Within MACE-MPA-0 (machine-learned potential), Ga2MgSr (space group Fm-3m, No. 225) is found to have a bulk modulus of 33 GPa.

Within HSE, Ti3RhNi2 (space group P4/mmm) is found to have a bulk modulus of 170 GPa.

Within SevenNet-0 (machine-learned potential), Al3As2CuSe2 (space group P-4m2, No. 115) is found to have a bulk modulus of 67 GPa.

HfS5SeSn2 (space group P3m1, No. 156) was studied in r2SCAN+D3(BJ), where its bulk modulus equals 36 GPa.